First-principles data

Formula & Space group & Method & Energy spacing of the two uppermost valence bands [eV] \\
\hline
GaO$_{9}$V$_{3}$ & No. 15 & r²SCAN & 0.04 \\
B$_{2}$Fr$_{2}$HfO$_{6}$ & No. 166 & r²SCAN & 0.36 \\
chalcopyrite Ga$_{0.5}$Al$_{0.5}$As & - & r²SCAN & 0.00 \\
AgInSeTe & No. 9 & r2SCAN+rVV10 & 0.08 \\
Ac$_{2}$MgS$_{6}$Ti & No. 12 & r²SCAN & 0.19 \\
O$_{3}$SrZn$_{2}$ & No. 71 & r²SCAN & 0.64 \\
K$_{2}$Sc$_{2}$Se$_{6}$Zr & No. 12 & r2SCAN+rVV10 & 0.00 \\
BrCsN & No. 164 & r2SCAN+rVV10 & 0.00 \\
C$_{15}$H$_{13}$NO$_{5}$S & No. 2 & r2SCAN+rVV10 & 0.07 \\
C$_{14}$H$_{8}$N$_{4}$S$_{6}$ & No. 2 & r2SCAN+rVV10 & 0.15 \\
K2NbO3F & I4mm & r²SCAN & 0.74 \\
BrCa$_{2}$FO & No. 12 & r²SCAN & 0.00 \\
S$_{2}$TeY$_{2}$ & No. 164 & r2SCAN+rVV10 & 0.26 \\
C16H24N6O6S2 & P-1 & r2SCAN+rVV10 & 0.19 \\
AsF$_{9}$OS & No. 62 & r2SCAN+rVV10 & 0.00 \\
monoclinic ZnCdKCl5 & C2/c & r2SCAN+rVV10 & 0.06 \\
SrAgCuSe2 & C2/m & r²SCAN & 0.02 \\
K4BeO3 & P-1 & r²SCAN & 0.01 \\
RbK3Na2Br6 & C2/m & r2SCAN+rVV10 & 0.00 \\
ordered Cs$_{0.5}$Rb$_{0.5}$N$_{3}$ & No. 97 & r²SCAN & 0.05 \\
S$_{6}$SbSc$_{2}$Tl$_{3}$ & No. 12 & r²SCAN & 0.44 \\
LaO$_{7}$RbTa$_{2}$ & No. 123 & r²SCAN & 0.00 \\
Cu$_{2}$O & No. 63 & r²SCAN & 0.22 \\
B$_{10}$Cs$_{2}$Na$_{2}$O$_{17}$ & No. 15 & r²SCAN & 0.03 \\
C$_{15}$H$_{16}$O$_{4}$ & No. 4 & r2SCAN+rVV10 & 0.00 \\
C15H11N3O3 & Cc & r2SCAN+rVV10 & 0.00 \\
triclinic AlPNCl5 & P-1 & r2SCAN+rVV10 & 0.01 \\
C$_{20}$H$_{18}$O & No. 2 & r2SCAN+rVV10 & 0.25 \\
AsBa$_{6}$Bi$_{3}$ & No. 14 & r2SCAN+rVV10 & 0.00 \\
Cs$_{3}$Ho$_{2}$ScTe$_{6}$ & No. 12 & r2SCAN+rVV10 & 0.00 \\
C$_{16}$H$_{17}$NO$_{2}$S & No. 4 & r2SCAN+rVV10 & 0.00 \\
Cs2YInI6 & Fm-3m & r2SCAN+rVV10 & 1.27 \\